With DFT-PBEsol, we obtain for ordered Mg0.5Zn0.5SnO3 in Pm, no. 6 (1:1 superlattice) a mean distance from Zn to its 5 nearest neighbours of 2.050 Å and a mean distance from Mg to its 5 nearest neighbours of 2.036 Å.